[hybrid DFT (HSE06)] ZnCu2SiS2Te2 [C2], under biaxial strain of -0.75% in the (001) plane: calculated direct band gap = 1.796 eV, strain energy per atom = 0.786 meV atom⁻¹, average in-plane stress (σxx + σyy)/2 (tensile > 0) = -0.758 GPa
[hybrid DFT (HSE06)] AgCsI2 [P4/nmm], same cell size and shape as CsAgBr2: calculated direct band gap = 2.983 eV
[hybrid DFT (HSE06)] PbCs2Cl2At2 [I4/mmm], ε_[110] = -2%, uniaxial: calculated direct band gap = 3.038 eV
[evGW0@PBEsol] TaBiBa4O8 [Cmmm]: calculated direct band gap = 3.367 eV